MACE-MPA-0+D3(BJ) (machine-learned potential) gives ordered Ga0.5Al0.5P (space group P-4m2, #115) an arithmetic mean of the Voigt and Reuss shear moduli of 42.24 GPa, an E_VRH of 110.0 GPa, a C11 of 161.2 GPa, a C12 of 43.06 GPa, a C13 of 75.24 GPa and a C33 of 127.7 GPa.
SevenNet-l3i5 (machine-learned potential) gives In2GaAlS5O (space group Cm, #8) an arithmetic mean of the Voigt and Reuss shear moduli of 21.03 GPa, an E_VRH of 56.81 GPa, an isotropic Poisson ratio (VRH) of 0.351, a polycrystalline longitudinal elastic wave velocity vl of 4.679 km s⁻¹, a shear sound speed (polycrystalline) of 2.244 km s⁻¹ and a Debye characteristic temperature from elastic data of 276.8 K.
PET-MAD-S 1.6 (machine-learned potential) gives In4GaP3Sb2 (space group R3m, #160) an arithmetic mean of the Voigt and Reuss shear moduli of 25.45 GPa, an E_VRH of 65.94 GPa, a C11 of 86.53 GPa, a C12 of 35.34 GPa, a C13 of 32.88 GPa and a C33 of 110.7 GPa.
MACE-MPA-0 (machine-learned potential) predicts that Fe2Co4SbSi (space group R-3m) has an arithmetic mean of the Voigt and Reuss shear moduli of 64.19 GPa, an E_VRH of 174.1 GPa, a C11 of 338.2 GPa, a C12 of 152.5 GPa, a C13 of 125.0 GPa and a C33 of 335.2 GPa.
CHGNet 0.3.0 (machine-learned potential) gives Pt3Zn (space group Pm-3m, #221) (lattice fixed to that of Pt3Sn) an arithmetic mean of the Voigt and Reuss shear moduli of 5.48 GPa, an E_VRH of 16.26 GPa, a C11 of 169.0 GPa, a C12 of 161.3 GPa, a C44 of 6.91 GPa and an isotropic Poisson ratio (VRH) of 0.483.
MACE-MPA-0 (machine-learned potential) gives RbLaOSe (space group Pmm2, #25) an arithmetic mean of the Voigt and Reuss shear moduli of 12.20 GPa, an E_VRH of 32.24 GPa, an isotropic Poisson ratio (VRH) of 0.321, a polycrystalline longitudinal elastic wave velocity vl of 3.396 km s⁻¹, a shear sound speed (polycrystalline) of 1.744 km s⁻¹ and a Debye characteristic temperature from elastic data of 181.2 K.
DFT (PBEsol) predicts that ReO3-type tungsten trioxide has an arithmetic mean of the Voigt and Reuss shear moduli of 130.6 GPa, an E_VRH of 332.9 GPa, a C11 of 648.2 GPa, a C12 of 45.88 GPa and a C44 of 68.72 GPa.
PET-OMat-S (machine-learned potential) gives ZrNbCu2 (space group Pmma, #51) an arithmetic mean of the Voigt and Reuss shear moduli of 25.82 GPa and an E_VRH of 72.71 GPa.
DFT (PBE) predicts that cubic perovskite lead zirconate (Pmmm initial structure) has an arithmetic mean of the Voigt and Reuss shear moduli of 77.60 GPa, an E_VRH of 199.7 GPa, a ΔE relative to I4/m of 12.92 meV atom⁻¹, an isotropic Poisson ratio (VRH) of 0.287 and a polycrystalline longitudinal elastic wave velocity vl of 5.753 km s⁻¹.
SevenNet-l3i5 (machine-learned potential) gives HfRu2IrO8 (space group P2/m, #10) an arithmetic mean of the Voigt and Reuss shear moduli of 82.97 GPa and an E_VRH of 224.2 GPa.
GFN1-xTB (tight binding) gives BAs (space group P-6m2) an arithmetic mean of the Voigt and Reuss shear moduli of 36.83 GPa, an E_VRH of 94.74 GPa, a C11 of 397.2 GPa, a C12 of 152.9 GPa and a C13 of -0.14 GPa. As measured, BAs (cubic, F-43m) has a shear modulus of 128 GPa and a Young's modulus of 388 GPa (single crystal).
RPBE gives Sc3TiN4 (space group Pm-3m, #221) an arithmetic mean of the Voigt and Reuss shear moduli of 162.0 GPa, an E_VRH of 384.1 GPa, a C11 of 404.6 GPa, a C12 of 103.3 GPa and a C44 of 170.0 GPa.